Computed values

Calculations on the (101) surface of FeAl6 [Cmcm] (no spin) with r²SCAN yield a surface energy per unit area of 1.28 J m-2. With PBEsol, we obtain for the Cu2TeSe2 (10-1) surface [C2/m, #12] (remark: perhaps lowered by a distortion) a surface energy per unit area of 0.08 J m-2.